Calculated properties

Within GGA-PBEsol, randomly placed Nb atoms on Ta sites in Ta (Im-3m) (6.0 per 100 lattice sites) is found to have a typical spacing from one niobium atom to the closest other niobium atom of 3.59 Å, a typical shortest Nb–Ta distance for each Nb atom of 2.82 Å and a typical spacing from one tantalum atom to the closest other tantalum atom of 2.83 Å.